r²SCAN+rVV10 predicts that Cs2Pt (space group P63/mmc) has a theoretical density of 7.08 g/cm³ and a cohesive energy of 2.65 eV atom⁻¹.